DFT results

| Formula | System | Functional | Remark | Result |
|---|---|---|---|---|
| clean m-HfO<sub>2</sub>(001) | Ru atom (bonded to 10 C) of intact adsorbed RuCp2, coverage 0.95 × 10¹⁴ cm⁻² | HSE06 ΔSCF on r2SCAN+rVV10 geometries | not checked against measurements; the surface is metastable, as it has a lower form; a bond of the surface opens; less sure for a transition metal in a compound | core-level Ru 3d5/2 binding-energy shift (relative to Ru bonded to 10 C in gaseous RuCp2) 0.58 eV |
| F-covered Si(100)-p(2×1) with all dimers doubly occupied (one F per dimer Si) | Ru atom (in O2Ru; bonded to 2 O, and to 2 Si of the surface) of reacted RuO4 (split into O2Ru (on Si) and 2 × O (on Si)), coverage 0.85 × 10¹⁴ cm⁻² | r2SCAN ΔSCF on r2SCAN+rVV10 geometries | not checked against measurements; other products may be lower; less sure, as electrons probably drifted into a level that the hole pulls down; less sure for a transition metal in a compound | Ru 3d5/2 BE shift from Ru with 4 bonded O neighbors in RuO<sub>4</sub> vapor -7.31 eV; final-state contribution to the Ru 3d5/2 core-level shift relative to Ru bonded to 4 O in gas-phase RuO<sub>4</sub> -3.82 eV |
| hydroxylated monoclinic ZrO2(-111), with 4.5 bridging OH per nm² | Ru atom (bonded to 10 C) of intact adsorbed Ru(EtCp)2, coverage 0.75 per nm² | PBEsol ΔSCF on r2SCAN+rVV10 geometries | not checked against measurements; less sure for a transition metal in a compound | core-level Ru 3d5/2 binding-energy shift (relative to Ru bonded to 10 C in gaseous Ru(EtCp)2) -0.51 eV |
| bare (111)-oriented palladium surface | Ru atom (bonded to 7 C, and to 3 Pd of the surface) of intact adsorbed Ru(EtCp)2, coverage 0.95 × 10¹⁴ cm⁻² | r2SCAN ΔSCF on r2SCAN+rVV10 geometries | not checked against measurements; partly dissociated, with a bond stretched by over 18%; less sure for a transition metal in a compound | core-level Ru 3d5/2 binding-energy shift (relative to Ru bonded to 10 C in gaseous Ru(EtCp)2, after adding the adsorbate-free surface's work function) -0.40 eV; initial-state part of the Ru 3d5/2 shift (relative to Ru bonded to 10 C in gaseous Ru(EtCp)2, after adding the adsorbate-free surface's work function) 2.47 eV; final-state (screening) part of the Ru 3d5/2 shift (relative to Ru bonded to 10 C in gaseous Ru(EtCp)2, after adding the adsorbate-free surface's work function) -2.87 eV |
| bare (0001)-oriented ruthenium surface | Ru atom (in C14H18Ru; bonded to H and 6 C, and to 3 Ru of the surface) of reacted Ru(EtCp)2 (rearranged), coverage 0.99 × 10¹⁴ cm⁻² | PBEsol ΔSCF on r2SCAN+rVV10 geometries | not checked against measurements; other products may be lower; less sure for a transition metal in a compound | core-level Ru 3d5/2 binding-energy shift (relative to Ru bonded to 10 C in gaseous Ru(EtCp)2, after adding the adsorbate-free surface's work function) -0.29 eV |
| α-cristobalite SiO<sub>2</sub>(101) surface with 4.9 single silanol groups per nm² | Ru atom (in HORu; bonded to O, and to 2 O of the surface) of the adsorbed product of the step O-Ru(EtCp)* + H2O + H2O → O-Ru(OH)* + EtCpH + H2O (earlier: Ru(EtCp)(dmpd) binds at O-H and loses dmpd as Hdmpd; dmpd = 2,4-dimethylpentadienyl), coverage 0.61 × 10¹⁴ cm⁻² | HSE06 ΔSCF on r2SCAN+rVV10 geometries | not checked against measurements; the product may have lower forms; less sure, as electrons probably drifted into a level that the hole pulls down; about the mean of a spin-split line; functionals disagree widely; less sure for a transition metal in a compound | core-level Ru 3d5/2 binding-energy shift (relative to Ru bonded to 10 C in gaseous Ru(EtCp)(dmpd)) 3.81 eV |
| bare (110)-oriented tungsten surface | Ru atom (bonded to 8 C, and to W of the surface) of intact adsorbed RuCpEt(CO)2, coverage 0.88 × 10¹⁴ cm⁻² | RPBE ΔSCF on r2SCAN+rVV10 geometries | not checked against measurements; less sure for a transition metal in a compound | core-level Ru 3d5/2 binding-energy shift (relative to Ru bonded to 8 C in gaseous RuCpEt(CO)2, after adding the adsorbate-free surface's work function) -1.83 eV |
| bare (111)-oriented iridium surface | Ru atom (in C7H9Ru; bonded to 5 C, and to 4 Ir of the surface) of the adsorbed product of the step Ru(EtCp)2 → Ru(EtCp)* + EtCp*, coverage 0.98 × 10¹⁴ cm⁻² | r2SCAN ΔSCF on r2SCAN+rVV10 geometries | not checked against measurements; the product may have lower forms; less sure for a transition metal in a compound | core-level Ru 3d5/2 binding-energy shift (relative to Ru bonded to 10 C in gaseous Ru(EtCp)2, after adding the adsorbate-free surface's work function) -0.23 eV; initial-state part of the Ru 3d5/2 shift (relative to Ru bonded to 10 C in gaseous Ru(EtCp)2, after adding the adsorbate-free surface's work function) 2.74 eV; final-state (screening) part of the Ru 3d5/2 shift (relative to Ru bonded to 10 C in gaseous Ru(EtCp)2, after adding the adsorbate-free surface's work function) -2.97 eV |